DFT results

[DFT-r2SCAN] O-vacancy–F complex near the SiO2/Si0.5Ge0.5(001) interface (Si0.5Ge0.5 strained to Si), 0.3 Å into the Si0.5Ge0.5 from interface 1 (remark: one site in one model; shallow levels aren't counted): stable charge with the Fermi level at the VBM of Si0.5Ge0.5 = 1 e, stable charge with the Fermi level at the CBM of Si0.5Ge0.5 = -1 e